Si₂Ge≡Si• defect at a HfO$_{2}$/SiO$_{2}$ dielectric on Si$_{0.75}$Ge$_{0.25}$(001) pseudomorphic to Si, 0.4 Å into the Si0.75Ge0.25 from interface 1, the upper (001) face of Si0.75Ge0.25 against SiO2, total charge 0, reaction: Si-H + H′2 → Si-H′ + HH′ by r2SCAN+rVV10 (remark: one path at one site in one model; more than one step, with one saddle converged; the same calculation in HSE06 missed its lab check) => energy at the top of the reaction barrier, taking the isolated uncharged passivated site plus H$_{2}$ in vacuum as zero 2.38 eV
O dangling bond backed by one Hf near the amorphous HfO$_{2}$/monolayer MoS$_{2}$ interface, 1.4 Å into the amorphous HfO2 from interface 1, total charge 0, reaction: O-H + H′2 → O-H′ + HH′ by r2SCAN+rVV10 (remark: one path at one site in one model; more than one step, with one saddle converged; not checked against measurements) => energy at the top of the reaction barrier, taking the isolated uncharged passivated site plus H$_{2}$ in vacuum as zero 1.46 eV
undercoordinated Si atom with one dangling bond and one bond each to Ge, O and Si in the vicinity of the interface of SiO$_{2}$ with strained Si$_{0.5}$Ge$_{0.5}$(001) lattice-matched to Si, 0.7 Å into the Si0.5Ge0.5 from interface 2, total charge 0, reaction: Si-H + H′2 → Si-H′ + HH′ by HSE06 hybrid DFT (remark: one path at one site in one model; this method missed its lab check) => energy at the top of the reaction barrier, taking the isolated uncharged passivated site plus H$_{2}$ in vacuum as zero 2.29 eV